## gold (Au) (Fm-3m), Os substitutional
RPBE on r2SCAN geometries results
local magnetic moment on Os: 0 μB